CH3-terminated amorphous SiO2 (4.1 Si-CH3 nm⁻²), C atom (in a molecule with no bond to the surface; bonded to 2 H, C and Si) of intact adsorbed Si(nPr)(OMe)3, 0.69 nm⁻² coverage; PBEsol ΔSCF on r2SCAN+rVV10 geometries (remark: its lab check passed, but had no case like this; one small patch, and a learned potential made the glass); C 1s XPS binding energy referred to the vacuum level of the surface before adsorption and calibrated to a single measured peak 289.12 eV